Calculations on Gd incorporated on the Al sublattice in ordered Ga0.875Al0.125As in F-43m, no. 216 (chemically ordered alloy) with DFT-r2SCAN yield a nearest-neighbour Gd–As distance, charge state 0 of 2.70 angstrom and an off-centre displacement of the Gd atom at charge 0 of 0.40 angstrom.